crystal & space group & functional & remark & result \\
\hline
NaSr$_{2}$Fe$_{2}$N$_{3}$ & C2/c, #15 & r2SCAN & - & m$_{e}$* 1.41 mₑ \\
SrCa$_{2}$MoN$_{4}$ & Pmn2$_{1}$, #31 & N12 & - & volume 17 Å3/atom \\
ZrO$_{2}$ & P4$_{2}$/nmc, #137 & r2SCAN & doubtful: it includes the strain energy of another functional's geometry & relative energy E$_{rel}$ (reference: Pca21 structure) 10.07 meV atom⁻¹ \\
CuScSeTe & R3m, #160 & SCAN & - & calculated band-gap energy 0.2 eV \\